Computed values

crystal & symmetry & observed & theory & remark & enthalpy of formation [eV/atom] \\
\hline
rhombohedral ordered Sc$_{0.5}$Ga$_{0.5}$N & R$\bar{3}$m & - & DFT (PBEsol) & - & -1.12 \\
tetragonal Al$_2$Ir & P4/mmm & - & DFT-LDA & - & -0.66 \\
tetragonal HgMgBi & P4/nmm & - & DFT (PBE) & doubtful: it includes the strain energy of another functional's geometry & -0.08 \\
TaCo2Al & P4/mmm & - & SevenNet-0 (machine-learned potential) & - & -0.41 \\
C15 Laves phase BaRh$_2$ & - & - & r2SCAN+SOC & - & -0.15 \\
B2 ruthenium monosilicide & - & RuSi (phase not stated): formation enthalpy = -67 kJ/mol (298 K) & r2SCAN meta-GGA & - & -0.65 \\
monoclinic Mg$_6$BiSb$_3$ & Cm & - & DFT (PBEsol) & - & -0.34 \\
Nb2C & P-3m1 & Nb2C (phase not stated): formation enthalpy = -45.4 kcal/mol (298 K) & PET-OMat-S (machine-learned potential) & - & -0.50 \\
ZrVC2 & P4/mmm & - & DFT (PBEsol) & - & -0.51 \\
TiRh2In & Fm-3m & - & DFT (PBEsol) & - & -0.66 \\
tetragonal Ge$_2$Si & I4$_1$/amd & - & DFT (PBEsol) & - & 0.01 \\
Nb2MoB6 & R-3m & - & r2SCAN meta-GGA & - & -0.59 \\
RuIrAgCu & P3m1 & - & DFT (PBEsol) & - & 0.18 \\
TaVC2 & P-6m2 & - & DFT (PBE) & - & -0.38 \\
hexagonal NbCu & P6$_3$/mmc & - & r2SCAN meta-GGA & - & 0.56 \\
cubic LiMgPtSn & F$\bar{4}$3m & - & PET-OMAD-S (machine-learned potential) & - & -0.68 \\